Computed values

With DD-PBE0, we obtain for BeCdO2 [I-42d] (+2% uniaxial strain along [100]) a calculated minimum direct energy gap of 3.268 eV.
Calculations on Sc2HfLi [P4/mmm] with OFR2 yield an average volume per atom of 22.5 Å³ per atom.
Calculations on NbWSiC₃ [P3m1] with r²SCAN (remark: without LO-TO splitting) yield a highest-frequency Γ mode without LO–TO splitting of 751 cm⁻¹.
Calculations on titanium carbide [P6̄m2] (using the TiN cell parameters) with HISS yield a calculated energy gap of 0.00 eV.
Calculations on SnGeSc₂S₅ [R3m] with rVV10 (remark: without LO-TO splitting) yield a highest-frequency Γ mode without LO–TO splitting of 335 cm⁻¹.
With PBEsol+DMFT, we obtain for ScPdAs [F4̄3m] a highest long-lived on-site d-electron moment in the paramagnetic (PM) phase of 0.009 Bohr magnetons and a highest instantaneous on-site magnetic moment of the d electrons of 0.776 Bohr magnetons.
With r²SCAN, we obtain for NbAu [Pmma] (on the lattice of NbPt) an average distance from each atom to its closest neighbor of 2.788 Å and a mean distance between the gold site and the 12 closest atoms of 2.841 Å.
Calculations on Zr₂MnFeRu₄ [I4/mmm] with PET-OMat-S (machine-learned potential) yield a shear modulus (VRH average) of 85.02 GPa, a VRH-averaged elastic modulus E of 222.2 GPa, an elastic constant C11 of 299.5 GPa, an elastic constant C12 of 143.5 GPa, an elastic constant C13 of 140.1 GPa and an elastic constant C33 of 279.6 GPa.